DFT results

With RPBE//rev-vdW-DF2, we obtain for CHC(CF₃)(O)O(ads) → CF₃C(O)O(ads) + CH(ads) on Ir(100) a barrier height from the adsorbed reactant to the transition state of 0.46 eV.
Calculations on the reaction Ru(dmbd)(CO)3* → Ru(dmbd)(CO)2* + CO* on Ru(0001) precovered with 7.5 CO per nm² (1.59 nm² cell, dmbd: 2,3-dimethylbutadiene) with RPBE//rev-vdW-DF2 (remark: the reactant is unbound in this method, so this means little) yield a barrier height from the adsorbed reactant to the transition state of 0.10 eV.
Calculations on the dissociation of adsorbed MoOCl₄ into adsorbed MoCl₄ and O on CO-precovered Mo(110) (10.7 CO per nm²) (1.12 nm² of surface per periodic cell) with r2SCAN+rVV10//rev-vdW-DF2 (remark: the same calculation in rev-vdW-DF2 missed its lab check on clean surfaces' barriers; a pose with a barely broken bond is lower; an adsorbed state may be short-lived; it may split as it lands; the layer rearranges into a higher form than its reference, and a lower one may exist; only an estimate, as no saddle converged; the top lies below the separated reactants or products) yield a barrier height from the adsorbed reactant to the transition state of -0.46 eV.
With RPBE//rev-vdW-DF2, we obtain for CH₃O* dissociation to CH₃* + O* on the RuAl(110) surface exposing both Al and Ru a barrier height from the adsorbed reactant to the transition state of 1.22 eV.
With optB88-vdW//rev-vdW-DF2, we obtain for the reaction Al(hfac)Cl* → AlCl* + hfac* on Al/Cu-terminated η2-CuAl(001) (axes b < c < a) (hfac: hexafluoroacetylacetonate) (remark: the same calculation in rev-vdW-DF2 missed its lab check; the saddle has no imaginary mode on a rigid slab; the barrier may be too low, as DFT didn't follow the whole path) a barrier height from the adsorbed reactant to the transition state of 1.68 eV.
With optB88-vdW//rev-vdW-DF2, we obtain for the reaction SiH2Cl2* → SiHCl2* + H* on Si-terminated Mo3Si(110) precovered with 3.7 N(CH3)2 per nm² (1.35 nm² cell) (remark: the same calculation in rev-vdW-DF2 missed its lab check on clean surfaces' barriers; the layer rearranges into a higher form than its reference, and a lower one may exist; the search may have missed a lower arrangement of the layer) a barrier height from the adsorbed reactant to the transition state of 0.31 eV, an E_a of the reverse step, with the products adsorbed apart as the reference of 0.07 eV, an apparent activation barrier, referenced to the gas-phase reactant of -0.95 eV and a change in transition-state energy from the clean surface, with both energies relative to the gas of 0.34 eV.
Calculations on the dissociation of adsorbed SiH₄ into adsorbed SiH₃ and adsorbed H on the Si-terminated (011) surface of MnP-type RhSi (b < a < c setting) precovered with 8.8 Cl per nm² (1.58 nm² of surface per periodic cell) with r2SCAN+rVV10//rev-vdW-DF2 (remark: the same calculation in rev-vdW-DF2 missed its lab check on clean surfaces' barriers; the saddle is mainly another motion than the bond's breaking) yield a barrier height from the adsorbed reactant to the transition state of 0.27 eV and an E_a of the reverse step, with the products adsorbed apart as the reference of 1.53 eV.
Calculations on dissociation of adsorbed Al(C₂H₅)Br into Al(C₂H₅)* and Br* on Al-terminated ZrAl₃(110) (D0₂₃ structure) with rev-vdW-DF2 (remark: this method missed its lab check) yield a barrier height from the adsorbed reactant to the transition state of 0.07 eV.
With r2SCAN+rVV10//rev-vdW-DF2, we obtain for NiCl* → Ni* + Cl* on Al-terminated Ni₂Al₃(10-11) (remark: the same calculation in rev-vdW-DF2 missed its lab check) a barrier height from the adsorbed reactant to the transition state of 0.45 eV.
With r2SCAN+rVV10//rev-vdW-DF2, we obtain for the reaction Cu(CH3C(O)CHC(CH2)O)(P(CH3)3)* → Cu(P(CH3)3)* + CH3C(O)CHC(CH2)O* on Al/Cu-terminated θ-CuAl2(101) (remark: the same calculation in rev-vdW-DF2 missed its lab check; the saddle has no imaginary mode on a rigid slab; DFT didn't follow the whole path; an earlier saddle may be higher) a barrier height from the adsorbed reactant to the transition state of 0.42 eV.
With rev-vdW-DF2, we obtain for dissociation of adsorbed SiH₃CH₃ into SiH₂CH₃* and H* on Si-terminated CoSi₂(111) bearing 1.8 PF₃ per nm² (1.12 nm² of surface per periodic cell) (remark: this method missed its lab check on clean surfaces' barriers) a barrier height from the adsorbed reactant to the transition state of 0.47 eV, an E_a of the reverse step, with the products adsorbed apart as the reference of 1.26 eV and a change in transition-state energy from the clean surface, with both energies relative to the gas of 0.01 eV.
Calculations on Mo(NH₃)P(PF₃)₂_ads → MoP(PF₃)₂_ads + NH₃_ads on Mo₂N(001) (β phase, Mo/N surface termination) with rev-vdW-DF2 (remark: this method missed its lab check) yield a barrier height from the adsorbed reactant to the transition state of 1.05 eV.
Calculations on Al(CH₃)F* → Al(CH₃)* + F* on Al/Rh-terminated RhAl(110) with 6.9 Al(CH₃)/nm² preadsorbed (1.01 nm² of surface per periodic cell) with RPBE//rev-vdW-DF2 (remark: the layer rearranges into a higher form than its reference, and a lower one may exist; an adsorbed state may be short-lived; the saddle has no imaginary mode on a rigid slab; the surface itself rearranges) yield a barrier height from the adsorbed reactant to the transition state of 1.31 eV.
With optB88-vdW//rev-vdW-DF2, we obtain for the reaction MoBr2* → MoBr* + Br* on Si-terminated hexagonal MoSi2(10-11) (remark: the same calculation in rev-vdW-DF2 missed its lab check) a barrier height from the adsorbed reactant to the transition state of 0.29 eV.
Calculations on the reaction Ni(Me-amd)2* → Ni(CH3NC(CH3)NCH2)(Me-amd)* + H* on Ni/Si-terminated NiSi(111) precovered with 3.9 I per nm² (1.54 nm² cell, Me-amd: N,N'-dimethylacetamidinate) with RPBE//rev-vdW-DF2 (remark: the surface itself rearranges; the layer rearranges into a higher form than its reference, and a lower one may exist; an adsorbed state may be short-lived; it may split as it lands; the barrier may be far too high, as the path may not begin at the reactant's lowest pose) yield a barrier height from the adsorbed reactant to the transition state of 1.29 eV.
Calculations on the reaction Ni(dmap)* → Ni(CH3N(CH3)CH2C(CH3)O)* + H* on Al-terminated NiAl(100) (dmap: 1-dimethylamino-2-propoxide) with RPBE//rev-vdW-DF2 (remark: the barrier may be too low, as DFT didn't follow the whole path) yield a barrier height from the adsorbed reactant to the transition state of 1.38 eV.
Calculations on dissociation of adsorbed SiBrI₂ into SiBrI* and I* on Si-terminated Mo₅Si₃(110) with optB88-vdW//rev-vdW-DF2 (remark: the same calculation in rev-vdW-DF2 missed its lab check; the saddle is mainly another motion than the bond's breaking; further bonds break past the saddle) yield a barrier height from the adsorbed reactant to the transition state of 0.12 eV.
With RPBE//rev-vdW-DF2, we obtain for the dissociation of adsorbed SiBrN(CH₃)₂ into adsorbed SiN(CH₃)₂ and adsorbed Br on the Si-terminated (021) surface of C49-TiSi₂ (indexed with a < c < b) a barrier height from the adsorbed reactant to the transition state of 0.30 eV.
With RPBE//rev-vdW-DF2, we obtain for the reaction Si2H6* → SiH3SiH2* + H* on Si-terminated tetragonal WSi2(112) precovered with 16.9 F per nm² (1.24 nm² cell) (remark: the surface itself rearranges; the layer rearranges into a lower form than its reference; the layer has a lower arrangement that the search missed; counts from the reactant's rearranged layer; the top may be too high, as its layer is in a higher form than the reactant's; may include a further rebuilding of the surface; the reactant is unbound in this method, so this means little) a barrier height from the adsorbed reactant to the transition state of 2.20 eV.
Calculations on the decomposition of surface-bound SiFI₂ to surface-bound SiI₂ and F on Si-terminated ZrSi₂(021) (c < a < b) with optB88-vdW//rev-vdW-DF2 (remark: the same calculation in rev-vdW-DF2 missed its lab check) yield a barrier height from the adsorbed reactant to the transition state of 0.76 eV.
Calculations on CH₃C(CH₂)CH₃* dissociation to CH₃C(CH₂)CH₂* + H* on the HfN(100) surface exposing both Hf and N with RPBE//rev-vdW-DF2 yield a barrier height from the adsorbed reactant to the transition state of 1.02 eV and an apparent activation barrier, referenced to the gas-phase reactant of 0.99 eV.
Calculations on the elementary step AlH(CH₃)₂* → Al(CH₃)₂* + H* on the Al termination of Al₃Ta(110) at 5.7 nm⁻² I precoverage (1.4 nm² of surface per periodic cell) with optB88-vdW//rev-vdW-DF2 (remark: the same calculation in rev-vdW-DF2 missed its lab check on clean surfaces' barriers; an adsorbed state may be short-lived) yield a barrier height from the adsorbed reactant to the transition state of 0.44 eV and an E_a of the reverse step, with the products adsorbed apart as the reference of 0.87 eV.
Calculations on the reaction cyclo[CH(O)CH2CH2CHCHCH2CH2CH]* → cod* + O* on Rh(100) (cod: 1,5-cyclooctadiene) with RPBE//rev-vdW-DF2 yield a barrier height from the adsorbed reactant to the transition state of 0.82 eV.
With r2SCAN+rVV10//rev-vdW-DF2, we obtain for the dissociation of adsorbed Al(CH₃)₂Cl into adsorbed Al(CH₃)₂ and Cl on CH₃-precovered Al/Co-terminated CoAl(110) (6.6 CH₃/nm²) (0.91 nm² of surface per periodic cell) (remark: the same calculation in rev-vdW-DF2 missed its lab check on clean surfaces' barriers; the layer rearranges into a higher form than its reference, and a lower one may exist; an adsorbed state may be short-lived; the barrier may be too high, as the path starts above the reactants' lowest state; the saddle has no imaginary mode on a rigid slab; the slab's lower magnetic state isn't used) a barrier height from the adsorbed reactant to the transition state of 0.93 eV and an E_a of the reverse step, with the products adsorbed apart as the reference of 0.58 eV.